Relaxed structures from a DFT study of these cases:
- a regular Si-Si bond with added F near the interface of SiO2 on Si0.5Ge0.5(001) strained to Si
- a regular Si-Si bond near the interface of SiO2 on Si0.5Ge0.5(001) strained to Si

They can include metastable forms and reference structures, such as a clean host or a free molecule. Learned potentials proposed many of the starting structures, and made any amorphous part.

A periodic cell (FGe44H6O69Si89, charge -1), relaxed in r2SCAN:
209
Lattice="10.8886 0 0 0 10.8886 0 0.5626 0.159 30.5215" pbc="T T T"
O 2.863 8.175 0.108
O 8.379 2.69 0.246
Si 4.405 4.153 0.649
Si 1.687 7.106 0.565
Si 3.931 9.338 0.606
Si 1.305 1.268 0.697
Si 9.146 9.111 0.741
Si 7.288 1.563 0.762
Si 7.505 7.364 0.75
Si 9.437 3.806 0.851
Si 2.798 5.415 1.848
Ge 5.624 8.253 1.92
Si 2.811 0.011 1.977
Si 8.313 5.519 1.998
Ge 0.152 8.251 1.952
Ge 5.739 2.818 2.056
Si 8.295 10.841 2.099
Ge 0.111 2.663 2.171
Ge 4.229 1.402 3.337
Ge 4.215 6.784 3.281
Si 1.546 4.109 3.38
Ge 9.733 6.812 3.413
Si 1.507 9.573 3.412
Ge 9.632 1.284 3.544
Si 7.035 4.182 3.474
Si 6.894 9.577 3.458
Si 2.898 8.199 4.72
Ge 5.553 0.034 4.846
Si 2.912 2.791 4.76
Si 8.345 2.787 4.843
Ge 0.196 5.424 4.836
Ge 5.573 5.466 4.814
Si 8.335 8.228 4.763
Ge 0.17 10.836 4.904
Ge 1.578 1.409 6.188
Ge 6.986 1.416 6.227
Si 4.219 4.106 6.211
Si 9.694 4.092 6.235
Ge 1.598 6.842 6.195
Ge 7.01 6.862 6.181
Si 4.185 9.531 6.191
Si 9.644 9.515 6.248
Ge 0.202 2.771 7.63
Ge 5.616 2.804 7.632
Si 2.906 5.448 7.616
Si 8.338 5.456 7.575
Ge 0.187 8.205 7.617
Ge 5.625 8.246 7.595
Si 2.872 10.885 7.586
Si 8.327 10.896 7.618
Ge 4.209 1.38 8.978
Ge 9.681 1.384 9.027
Si 1.584 4.106 9.023
Si 7.024 4.15 9.004
Ge 4.268 6.83 9.01
Ge 9.686 6.804 8.999
Si 1.564 9.559 9.014
Si 6.995 9.575 9.024
Si 2.924 2.768 10.415
Si 8.37 2.841 10.396
Ge 0.2 5.432 10.41
Ge 5.649 5.446 10.445
Si 2.949 8.245 10.391
Si 8.334 8.191 10.376
Ge 5.6 10.93 10.4
Ge 11.062 10.863 10.433
Ge 1.601 1.369 11.811
Ge 6.963 1.504 11.754
Si 4.264 4.095 11.834
Si 9.707 4.143 11.843
Ge 1.647 6.814 11.763
Si 9.645 9.502 11.781
Si 4.269 9.577 11.824
Ge 7.048 6.829 11.864
Si 8.251 10.919 13.03
Ge 11.071 8.125 13.121
Ge 11.12 2.793 13.181
Si 2.986 5.46 13.22
Ge 5.673 8.268 13.233
Si 2.935 10.883 13.242
Ge 5.639 2.843 13.319
Si 8.394 5.46 13.305
Ge 9.628 1.348 14.381
Si 1.536 9.476 14.497
Si 1.639 4.111 14.582
Si 7.069 9.646 14.583
Ge 4.266 1.372 14.698
Ge 9.746 6.848 14.718
Ge 4.323 6.867 14.661
Si 7.059 4.174 14.768
Si 10.648 10.484 15.569
Si 8.939 8.852 15.75
Si 8.333 2.569 15.954
Si 2.745 8.112 15.969
Si 3.001 2.861 16.066
Ge 11.117 5.316 16.066
Ge 5.616 10.823 16.115
Ge 5.883 5.751 16.202
O 11.102 0.233 17.015
O 2.117 2.062 17.218
Si 10.061 3.488 17.186
Si 4.24 4.477 17.314
Si 3.953 9.55 17.297
Si 7.267 1.036 17.444
Si 1.802 6.461 17.422
Si 0.59 1.676 17.648
O 3.054 5.488 17.842
H 3.055 10.564 17.914
O 8.226 10.719 17.973
Ge 6.886 7.214 18.06
Si 8.541 9.067 18.093
O 10.105 8.586 18.443
H 9.636 3.912 18.535
O 4.972 3.842 18.627
O 6.787 1.93 18.727
O 1.146 6.907 18.844
Si 5.118 8.48 18.986
O 0.485 1.418 19.233
Si 6.266 3.29 19.424
O 7.481 4.362 19.543
O 9.562 6.198 19.546
Si 10.627 7.435 19.453
F 8.129 9.019 19.725
Si 7.956 5.92 19.775
O 5.58 9.845 19.802
O 4.371 7.548 20.118
Si 10.897 1.166 20.734
O 5.741 2.951 20.905
O 10.953 8.027 20.932
O 9.282 1.029 20.954
O 0.651 10.647 21.247
Si 5.513 10.313 21.344
O 7.788 6.239 21.375
O 4.529 0.687 21.544
O 0.524 2.448 21.553
O 3.16 2.894 21.595
Si 4.414 7.594 21.731
Si 4.621 2.27 21.84
O 6.974 10.766 21.846
Si 10.877 9.316 21.897
Si 8.53 0.145 22.1
O 1.488 4.851 22.099
O 2.914 7.206 22.194
O 4.892 9.075 22.204
Si 1.721 3.234 22.27
O 9.328 9.636 22.262
O 5.433 6.53 22.397
Si 6.938 6.052 22.726
Si 2.244 5.973 22.982
O 6.961 4.493 23.19
O 0.774 9.009 23.279
O 5.134 2.533 23.359
O 8.656 0.96 23.497
O 3.452 5.171 23.705
O 1.633 2.733 23.803
O 7.512 6.943 23.963
O 1.275 6.566 24.129
Si 6.179 3.466 24.166
H 2.142 3.19 24.48
Si 0.578 7.978 24.498
O 9.907 7.696 24.706
Si 8.095 1.183 24.98
O 7.179 2.517 25.005
O 5.368 4.36 25.25
Si 3.943 5.101 25.227
Si 8.491 7.18 25.224
O 7.229 10.762 25.433
O 4.059 6.581 25.848
O 2.792 4.192 25.919
O 1.2 8.578 25.854
O 9.359 1.44 25.967
O 8.681 5.771 26.021
O 7.927 8.318 26.243
O 5.421 8.862 26.248
H 2.752 10.541 26.246
Si 6.888 9.545 26.448
O 0.766 2.687 26.727
Si 4.532 7.684 26.934
Si 2.084 9.419 26.912
Si 10.145 2.225 27.134
Si 2.046 3.55 27.191
O 9.331 3.589 27.491
Si 8.956 5.17 27.495
O 3.21 8.404 27.535
O 3.125 2.593 27.918
O 6.944 10.188 27.941
O 5.261 4.192 27.952
O 5.401 6.871 28.05
O 1.115 10.002 28.072
O 5.427 1.487 28.242
O 1.653 4.778 28.15
O 10.19 6.017 28.162
O 10.297 1.171 28.362
O 7.599 5.361 28.352
Si 4.591 2.835 28.551
Si 6.015 5.479 28.616
Si 6.181 0.258 28.995
Si 0.579 5.56 29.059
Si 11.008 10.782 29.074
O 9.921 9.737 29.679
O 1.382 6.775 29.766
H 7.781 7.288 29.838
O 5.096 10.246 29.798
O 7.257 0.935 29.983
O 4.475 3.118 30.143
O 10.901 4.514 30.137
H 2.439 2.323 30.218
O 5.758 5.41 30.221
O 0.917 0.382 30.389

A periodic cell (FGe44H6O69Si89, net moment 1 μB), relaxed in r2SCAN:
209
Lattice="10.8886 0 0 0 10.8886 0 0.5626 0.159 30.5215" pbc="T T T"
O 2.861 8.165 0.118
O 8.378 2.679 0.25
Si 4.401 4.145 0.646
Si 1.685 7.096 0.57
Si 3.929 9.328 0.61
Si 1.303 1.26 0.703
Si 7.499 7.353 0.748
Si 9.138 9.104 0.737
Si 7.286 1.554 0.763
Si 9.44 3.796 0.844
Si 2.795 5.404 1.851
Ge 5.62 8.24 1.923
Si 8.309 5.508 1.993
Ge 0.143 8.241 1.951
Si 2.805 10.887 1.982
Ge 5.732 2.807 2.055
Si 8.287 10.829 2.101
Ge 0.108 2.655 2.175
Ge 4.221 1.391 3.339
Ge 4.208 6.772 3.283
Si 1.54 4.099 3.385
Ge 9.723 6.801 3.413
Si 1.496 9.56 3.413
Ge 9.626 1.271 3.543
Si 7.029 4.169 3.471
Si 6.886 9.563 3.462
Si 2.886 8.184 4.72
Si 2.902 2.776 4.764
Si 8.334 2.771 4.841
Ge 0.182 5.41 4.836
Ge 5.562 5.449 4.813
Si 8.322 8.21 4.768
Ge 5.541 10.907 4.847
Ge 0.156 10.819 4.907
Ge 1.564 1.393 6.189
Ge 6.974 1.401 6.226
Si 4.208 4.091 6.214
Si 9.681 4.076 6.234
Ge 1.584 6.826 6.195
Ge 6.993 6.842 6.185
Si 4.17 9.517 6.19
Si 9.629 9.497 6.253
Ge 0.185 2.752 7.629
Ge 5.602 2.784 7.632
Si 2.888 5.43 7.617
Si 8.32 5.432 7.577
Ge 0.172 8.183 7.619
Ge 5.603 8.227 7.596
Si 2.854 10.865 7.587
Si 8.307 10.878 7.62
Ge 4.19 1.363 8.976
Ge 9.664 1.364 9.028
Si 1.565 4.086 9.023
Si 7.007 4.126 9.011
Ge 4.243 6.814 9.015
Ge 9.667 6.78 8.999
Si 1.544 9.54 9.016
Si 6.97 9.555 9.024
Si 2.905 2.747 10.412
Si 8.349 2.808 10.405
Ge 5.628 5.428 10.442
Ge 11.06 5.4 10.413
Si 2.917 8.224 10.401
Si 8.314 8.171 10.369
Ge 11.044 10.845 10.435
Ge 5.568 10.903 10.401
Ge 1.583 1.349 11.813
Ge 6.937 1.465 11.757
Si 4.242 4.077 11.826
Ge 1.606 6.789 11.768
Si 9.62 9.482 11.775
Si 4.233 9.56 11.834
Si 9.687 4.106 11.854
Ge 7.029 6.812 11.857
Si 8.227 10.883 13.041
Ge 11.032 8.108 13.129
Ge 11.101 2.753 13.199
Si 2.952 5.433 13.212
Ge 5.647 8.247 13.223
Ge 5.615 2.817 13.306
Si 8.368 5.435 13.295
Si 2.9 10.869 13.262
Ge 9.6 1.302 14.403
Si 1.492 9.45 14.515
Si 1.618 4.089 14.587
Ge 4.289 6.849 14.631
Si 7.013 9.626 14.6
Ge 4.248 1.365 14.702
Si 7.039 4.143 14.742
Ge 9.729 6.795 14.728
Si 10.616 10.452 15.627
Si 8.858 8.77 15.775
Si 8.329 2.576 15.952
Si 2.739 8.097 15.958
Si 2.99 2.853 16.069
Ge 11.117 5.3 16.087
Ge 5.844 5.713 16.146
Ge 5.605 10.833 16.138
O 11.094 0.219 17.048
O 2.112 2.043 17.216
Si 10.055 3.477 17.202
Si 4.219 4.47 17.323
Si 3.921 9.557 17.286
Si 7.263 1.077 17.447
Si 1.805 6.468 17.419
Si 0.59 1.672 17.664
O 3.046 5.49 17.857
H 3.012 10.553 17.914
Ge 6.859 7.177 17.968
O 8.28 10.789 17.988
Si 8.605 9.184 18.165
O 10.141 8.705 18.506
O 4.975 3.856 18.627
H 9.63 3.894 18.553
O 6.792 1.95 18.74
O 1.161 6.973 18.826
Si 5.141 8.541 18.954
O 0.499 1.425 19.246
Si 6.274 3.32 19.426
O 7.488 4.403 19.495
O 9.576 6.272 19.498
Si 10.663 7.494 19.47
Si 7.985 5.947 19.745
F 8.061 8.992 19.7
O 5.59 9.904 19.763
O 4.52 7.529 20.087
Si 10.919 1.197 20.755
O 5.767 3.005 20.913
O 9.302 1.055 20.962
O 10.983 8.057 20.951
O 7.792 6.265 21.333
Si 5.53 10.357 21.32
O 0.676 10.68 21.267
O 4.558 0.734 21.523
O 0.544 2.493 21.545
O 3.182 2.93 21.585
Si 4.471 7.607 21.709
Si 4.643 2.314 21.842
O 7 10.783 21.808
Si 10.904 9.351 21.922
Si 8.547 0.171 22.108
O 1.513 4.887 22.086
O 2.961 7.211 22.124
O 4.904 9.108 22.155
O 9.342 9.655 22.245
Si 1.745 3.272 22.268
O 5.479 6.568 22.417
Si 6.984 6.071 22.721
Si 2.286 6.005 22.96
O 6.999 4.513 23.178
O 0.795 9.052 23.299
O 5.158 2.567 23.358
O 8.656 0.971 23.505
O 3.484 5.201 23.693
O 1.657 2.76 23.793
O 7.591 6.962 23.933
O 1.331 6.616 24.104
Si 6.207 3.498 24.167
H 2.158 3.206 24.483
Si 0.623 8.008 24.516
O 9.959 7.705 24.736
Si 8.098 1.196 24.994
O 7.197 2.54 25.006
O 5.396 4.403 25.239
Si 3.957 5.119 25.224
Si 8.531 7.195 25.23
O 7.222 10.779 25.434
O 2.812 4.189 25.901
O 4.049 6.593 25.858
O 1.256 8.605 25.861
O 9.367 1.438 25.971
O 8.691 5.784 26.024
O 7.948 8.339 26.226
O 5.436 8.855 26.24
H 2.786 10.575 26.299
Si 6.894 9.552 26.445
O 0.776 2.69 26.709
Si 4.545 7.688 26.944
Si 2.118 9.441 26.944
Si 10.159 2.228 27.133
Si 2.055 3.553 27.176
O 9.345 3.592 27.485
Si 8.963 5.171 27.497
O 3.239 8.42 27.563
O 3.127 2.595 27.91
O 5.266 4.185 27.948
O 6.944 10.186 27.941
O 5.416 6.865 28.048
O 1.653 4.784 28.129
O 1.127 10 28.095
O 5.422 1.479 28.245
O 10.191 6.019 28.171
O 10.315 1.176 28.363
O 7.604 5.35 28.352
Si 4.591 2.83 28.549
Si 6.021 5.47 28.616
Si 6.178 0.251 28.998
Si 0.583 5.551 29.057
Si 11.008 10.783 29.084
O 9.912 9.738 29.678
O 1.387 6.761 29.77
H 7.77 7.277 29.838
O 5.098 10.236 29.804
O 7.256 0.928 29.984
O 4.468 3.113 30.14
O 10.911 4.496 30.13
H 2.438 2.305 30.216
O 5.758 5.401 30.221
O 0.899 0.375 30.412

A periodic cell (FGe44H6O69Si89, net moment 1 μB), relaxed in r2SCAN:
209
Lattice="10.8886 0 0 0 10.8886 0 0.5626 0.159 30.5215" pbc="T T T"
O 2.872 8.165 0.134
O 8.384 2.673 0.255
Si 4.407 4.142 0.628
Si 1.7 7.09 0.585
Si 3.945 9.325 0.624
Si 1.323 1.247 0.703
Si 7.293 1.543 0.762
Si 9.447 3.79 0.848
Si 7.507 7.352 0.763
Si 9.149 9.101 0.75
Si 2.809 5.397 1.861
Ge 5.629 8.237 1.943
Ge 5.732 2.802 2.048
Si 8.316 5.502 2.004
Ge 0.15 8.234 1.966
Si 2.821 10.887 1.997
Si 8.291 10.824 2.115
Ge 0.115 2.643 2.174
Ge 4.211 6.771 3.3
Ge 4.227 1.395 3.358
Si 1.543 4.092 3.393
Ge 9.723 6.799 3.431
Si 1.502 9.562 3.424
Si 7.026 4.165 3.475
Si 6.89 9.561 3.483
Ge 9.628 1.275 3.554
Si 2.888 8.186 4.738
Si 2.901 2.777 4.786
Ge 5.563 5.446 4.827
Si 8.321 8.205 4.795
Si 8.333 2.774 4.854
Ge 0.185 5.407 4.852
Ge 0.159 10.824 4.917
Ge 5.545 10.908 4.869
Ge 1.559 1.395 6.216
Ge 6.976 1.407 6.248
Si 4.205 4.098 6.234
Ge 1.582 6.831 6.213
Ge 6.985 6.835 6.215
Si 4.168 9.521 6.215
Si 9.675 4.079 6.255
Si 9.631 9.505 6.265
Si 2.885 5.44 7.641
Si 8.312 5.425 7.613
Ge 0.169 8.196 7.636
Ge 5.593 8.225 7.628
Si 2.85 10.869 7.617
Si 8.312 10.883 7.64
Ge 0.175 2.758 7.66
Ge 5.599 2.792 7.653
Ge 4.185 1.379 9.002
Si 1.557 4.101 9.048
Ge 9.655 6.801 9.012
Si 1.537 9.545 9.05
Si 6.971 9.562 9.041
Ge 9.653 1.37 9.066
Si 6.997 4.115 9.057
Ge 4.224 6.824 9.06
Si 2.901 2.769 10.441
Ge 11.043 5.426 10.423
Si 8.308 8.184 10.398
Ge 5.568 10.911 10.413
Si 8.321 2.781 10.469
Ge 5.62 5.435 10.479
Si 2.891 8.231 10.458
Ge 11.047 10.863 10.473
Ge 6.908 1.423 11.847
Ge 1.562 6.796 11.829
Si 9.616 9.499 11.805
Ge 1.588 1.376 11.85
Si 4.232 4.091 11.873
Si 9.669 4.133 11.856
Ge 7.016 6.83 11.887
Si 4.232 9.592 11.855
Si 8.213 10.823 13.133
Ge 11.096 2.809 13.197
Ge 10.993 8.141 13.189
Ge 5.621 8.264 13.248
Si 2.927 5.444 13.259
Si 8.346 5.44 13.316
Si 2.932 10.914 13.3
Ge 5.576 2.809 13.373
Ge 9.547 1.386 14.365
Si 1.519 9.477 14.5
Si 1.608 4.093 14.642
Ge 4.25 6.89 14.663
Si 6.992 9.557 14.704
Ge 4.219 1.401 14.847
Si 6.999 4.165 14.772
Ge 9.69 6.808 14.755
Si 10.895 10.819 15.561
Si 8.362 2.656 15.974
Si 2.765 8.202 16.018
Ge 11.135 5.387 16.079
Si 8.378 8.268 16.131
Si 3.013 2.994 16.212
Ge 5.787 5.725 16.159
Ge 5.664 10.863 16.205
O 0.904 0.933 16.487
Si 10.055 3.633 17.233
Si 4.175 4.622 17.392
Si 1.753 6.606 17.439
Si 4.019 9.585 17.394
Si 7.376 1.113 17.457
Si 0.745 2.004 17.689
O 2.267 2.59 17.667
Si 9.411 9.567 17.743
Ge 7.017 7.134 17.794
F 11.018 9.804 17.769
O 3 5.653 17.957
O 8.526 10.925 17.999
H 3.149 10.566 18.104
O 4.957 3.924 18.643
H 9.58 4.02 18.566
O 6.783 1.953 18.727
O 0.923 7.226 18.707
Si 5.387 8.498 18.914
O 11.216 1.267 19.063
O 9.443 8.63 19.099
Si 6.257 3.332 19.398
O 7.481 4.392 19.463
Si 10.499 7.486 19.622
Si 7.998 5.915 19.709
O 9.625 6.116 19.663
O 5.961 9.796 19.768
O 4.786 7.463 20.05
Si 10.908 1.172 20.637
O 5.785 3.032 20.895
O 9.312 1.083 20.979
O 11.037 7.996 21.063
O 0.675 10.668 21.182
O 4.633 0.713 21.333
O 0.626 2.503 21.291
O 7.666 6.299 21.262
Si 5.638 10.341 21.267
O 3.216 2.882 21.576
Si 4.546 7.602 21.654
Si 4.681 2.268 21.783
O 1.556 4.896 21.939
Si 10.933 9.368 21.925
O 7.031 10.822 21.905
O 3.013 7.196 21.967
Si 8.592 0.194 22.14
Si 1.748 3.278 22.142
O 4.913 9.129 22.071
O 9.36 9.659 22.207
O 5.474 6.614 22.525
Si 6.978 6.066 22.712
Si 2.307 6.021 22.828
O 6.977 4.5 23.145
O 5.205 2.468 23.305
O 0.816 9.157 23.324
O 8.751 0.962 23.548
O 3.456 5.202 23.624
O 1.511 2.798 23.662
O 1.341 6.664 23.945
O 7.674 6.922 23.898
Si 6.2 3.456 24.122
H 1.971 3.238 24.386
Si 0.662 8.03 24.473
O 10.004 7.717 24.724
Si 8.118 1.193 25.008
O 7.213 2.535 24.977
O 5.338 4.336 25.174
Si 3.926 5.106 25.156
Si 8.58 7.187 25.211
O 7.232 10.776 25.427
O 2.755 4.212 25.842
O 4.066 6.571 25.811
O 1.324 8.55 25.835
O 9.354 1.434 26.023
O 8.743 5.785 26.022
O 7.97 8.332 26.192
O 5.456 8.83 26.207
H 2.799 10.556 26.307
Si 6.908 9.536 26.427
O 0.789 2.677 26.695
Si 4.564 7.658 26.906
Si 2.142 9.407 26.936
Si 2.066 3.555 27.145
Si 10.18 2.225 27.157
O 9.381 3.598 27.509
Si 9.001 5.179 27.502
O 3.271 8.393 27.551
O 3.167 2.607 27.848
O 5.331 4.158 27.923
O 6.946 10.161 27.93
O 5.437 6.838 28.009
O 1.672 4.762 28.133
O 1.123 9.952 28.074
O 5.433 1.457 28.244
O 10.227 6.028 28.174
O 10.363 1.173 28.384
O 7.64 5.366 28.351
Si 4.618 2.823 28.522
Si 6.052 5.457 28.598
Si 6.194 0.231 28.995
Si 0.61 5.542 29.063
Si 11.04 10.758 29.084
O 9.93 9.736 29.692
O 1.42 6.746 29.778
O 5.119 10.223 29.815
H 7.77 7.282 29.853
O 7.278 0.914 29.975
O 4.467 3.123 30.11
O 10.918 4.495 30.136
H 2.449 2.302 30.217
O 5.769 5.395 30.201
O 0.963 0.332 30.399

A periodic cell (FGe44H6O69Si89, charge +1), relaxed in r2SCAN:
209
Lattice="10.8886 0 0 0 10.8886 0 0.5626 0.159 30.5215" pbc="T T T"
O 2.853 8.15 0.131
O 8.371 2.662 0.256
Si 4.39 4.13 0.636
Si 1.676 7.079 0.574
Si 3.922 9.314 0.615
Si 1.294 1.247 0.71
Si 7.485 7.34 0.748
Si 9.124 9.092 0.731
Si 7.276 1.538 0.766
Si 9.435 3.782 0.838
Si 2.783 5.385 1.854
Ge 0.124 8.223 1.949
Ge 5.608 8.222 1.932
Si 8.294 5.491 1.99
Si 2.792 10.87 1.989
Ge 5.713 2.789 2.052
Si 8.271 10.809 2.107
Ge 0.096 2.642 2.18
Ge 4.205 1.376 3.344
Ge 4.191 6.752 3.288
Si 1.526 4.083 3.392
Ge 9.702 6.785 3.415
Si 1.475 9.541 3.415
Ge 9.609 1.254 3.544
Si 7.01 4.151 3.468
Si 6.869 9.545 3.471
Si 2.863 8.162 4.723
Si 2.881 2.755 4.773
Si 8.31 2.751 4.843
Ge 0.159 5.391 4.84
Ge 5.539 5.424 4.817
Si 8.299 8.186 4.779
Ge 0.13 10.794 4.913
Ge 5.518 10.887 4.855
Ge 1.538 1.367 6.193
Ge 6.95 1.38 6.232
Si 4.184 4.07 6.224
Si 9.655 4.054 6.237
Ge 1.559 6.805 6.2
Ge 6.965 6.814 6.194
Si 4.142 9.496 6.194
Si 9.6 9.474 6.266
Ge 0.153 2.723 7.631
Ge 5.574 2.759 7.643
Si 2.857 5.408 7.627
Si 8.287 5.398 7.588
Ge 0.144 8.154 7.63
Ge 5.568 8.2 7.601
Si 2.821 10.837 7.596
Si 8.274 10.855 7.633
Ge 4.156 1.337 8.982
Ge 9.633 1.341 9.04
Si 1.53 4.055 9.025
Si 6.977 4.094 9.031
Ge 9.632 6.747 9.007
Ge 4.206 6.795 9.028
Si 1.51 9.514 9.029
Si 6.927 9.528 9.03
Si 2.868 2.721 10.418
Si 8.311 2.765 10.431
Ge 11.014 5.352 10.421
Si 8.278 8.146 10.368
Si 2.87 8.196 10.424
Ge 5.514 10.868 10.414
Ge 5.595 5.408 10.451
Ge 11.008 10.818 10.451
Ge 1.55 1.321 11.828
Ge 6.898 1.403 11.774
Si 4.207 4.049 11.824
Ge 1.549 6.745 11.774
Si 9.58 9.449 11.784
Si 9.65 4.062 11.883
Ge 6.997 6.798 11.861
Si 4.178 9.535 11.863
Ge 10.97 8.063 13.137
Si 8.177 10.814 13.074
Ge 11.068 2.701 13.236
Si 2.902 5.394 13.206
Ge 5.609 8.226 13.233
Ge 5.574 2.774 13.293
Si 8.329 5.419 13.3
Si 2.843 10.851 13.304
Ge 9.528 1.246 14.433
Si 1.422 9.384 14.528
Si 1.582 4.067 14.605
Ge 4.234 6.823 14.601
Ge 4.219 1.353 14.724
Si 6.994 4.112 14.704
Si 6.947 9.591 14.662
Ge 9.7 6.751 14.765
Si 10.567 10.414 15.678
Si 8.309 2.609 15.943
Si 2.728 8.086 15.957
Si 8.624 8.571 15.973
Si 2.977 2.857 16.082
Ge 11.11 5.292 16.123
Ge 5.791 5.671 16.077
Ge 5.589 10.855 16.189
O 11.158 0.226 17.019
Si 10.044 3.47 17.219
O 2.122 2.068 17.258
Si 4.198 4.475 17.336
Si 3.884 9.565 17.292
Si 1.807 6.482 17.428
Si 7.266 1.159 17.46
Si 0.599 1.68 17.677
Ge 6.88 7.171 17.784
O 3.035 5.497 17.876
H 2.962 10.527 17.949
O 8.403 10.968 18.014
Si 8.816 9.416 18.201
O 4.974 3.89 18.633
H 9.615 3.87 18.575
O 10.292 8.907 18.629
O 6.802 2.012 18.762
O 1.198 7.04 18.83
Si 5.209 8.59 18.89
O 0.484 1.388 19.242
Si 6.29 3.394 19.427
O 7.491 4.498 19.419
O 9.6 6.413 19.435
Si 10.736 7.588 19.513
F 8.044 8.996 19.552
Si 8.022 6.028 19.681
O 5.638 9.959 19.69
O 4.738 7.503 20.026
Si 10.947 1.223 20.772
O 5.813 3.109 20.922
O 9.332 1.082 20.981
O 11.057 8.078 21.011
O 7.802 6.32 21.266
Si 5.563 10.404 21.256
O 0.713 10.719 21.303
O 4.625 0.802 21.451
O 0.586 2.546 21.497
O 3.223 2.972 21.566
Si 4.553 7.625 21.65
Si 4.689 2.373 21.827
O 7.04 10.78 21.755
O 3.036 7.206 22.003
Si 10.948 9.393 21.967
Si 8.571 0.185 22.113
O 1.553 4.928 22.05
O 4.905 9.155 22.059
Si 1.782 3.316 22.243
O 9.369 9.667 22.223
O 5.544 6.633 22.433
Si 7.046 6.109 22.697
Si 2.35 6.046 22.904
O 7.043 4.552 23.156
O 5.204 2.599 23.343
O 0.818 9.127 23.355
O 8.654 0.967 23.513
O 3.53 5.238 23.662
O 1.676 2.795 23.76
O 7.696 6.989 23.887
O 1.415 6.686 24.044
Si 6.248 3.539 24.155
H 2.163 3.235 24.466
Si 0.684 8.035 24.539
O 10.035 7.685 24.774
Si 8.102 1.212 25.004
O 7.233 2.578 24.995
O 5.424 4.441 25.218
Si 3.974 5.14 25.206
Si 8.582 7.208 25.227
O 7.207 10.811 25.446
O 2.826 4.2 25.871
O 4.046 6.605 25.86
O 1.326 8.603 25.887
O 9.379 1.433 25.971
O 8.687 5.796 26.028
O 7.984 8.372 26.19
O 5.462 8.84 26.227
Si 6.907 9.559 26.439
H 2.818 10.597 26.358
O 0.791 2.692 26.68
Si 4.569 7.685 26.949
Si 2.16 9.448 26.985
Si 10.181 2.227 27.125
Si 2.069 3.557 27.149
O 9.364 3.59 27.472
Si 8.972 5.168 27.494
O 3.286 8.431 27.599
O 3.139 2.594 27.879
O 5.288 4.165 27.94
O 6.947 10.169 27.945
O 5.442 6.848 28.039
O 1.66 4.774 28.116
O 1.144 9.981 28.128
O 5.419 1.458 28.247
O 10.201 6.015 28.166
O 10.345 1.175 28.355
O 7.621 5.331 28.363
Si 4.596 2.817 28.536
Si 6.036 5.451 28.613
Si 6.176 0.232 29
Si 0.589 5.535 29.05
Si 11.01 10.776 29.092
O 9.9 9.738 29.677
O 1.392 6.741 29.772
H 7.747 7.265 29.84
O 5.099 10.219 29.814
O 7.253 0.913 29.987
O 4.454 3.104 30.127
O 10.909 4.48 30.124
H 2.432 2.285 30.216
O 5.755 5.383 30.218
O 0.879 0.364 30.436
